Computed values

When an In atom (neighbours O at 2.08, 2.08, 2.23, 2.40 and 2.47 Å; nearest metal Zn at 2.98 Å; 3.77 Å from the defect) at an O vacancy holding one H (charge 0; as H on metal; the missing O was bonded to 2 Ga and 1 Zn; nearest metals Ga at 1.7 Å, Ga at 1.8 Å, Zn at 3.1 Å, Zn at 3.4 Å and In at 3.8 Å) in amorphous InGaZnO4 of low density (5.24 g/cm³) is calculated with DFT (r2SCAN) (remark: not checked against measurements; a learned potential made the glass; this method's Ga and In couplings were 30 to 70% too small in two measured radicals; the isotropic part lacks core polarization; this form is never the stable one in HSE06), the isotropic ¹¹⁵In hyperfine coupling is 922 MHz, the principal ¹¹⁵In hyperfine value (smallest in size) is 881 MHz, the principal ¹¹⁵In hyperfine value (middle in size) is 887 MHz and the principal ¹¹⁵In hyperfine value (largest in size) is 998 MHz.